Compound, Symmetry, Case, Functional, Remark, ²⁹Si isotropic hyperfine coupling constant [MHz], ²⁹Si dipolar hyperfine coupling T (A∥ = a_iso + 2T) [MHz]
diamond cubic elemental silicon, Fd-3m, "Co-C pair (Co_i–C_Si), charge 0, spin 1/2, about C2v symmetry, nucleus: Si with 4 Si at 2.35 to 2.36 Å, 4.56 Å from the atom with the most spin, mean of 4 alike", HSE06, the isotropic part lacks core polarization, -11.2, -1.24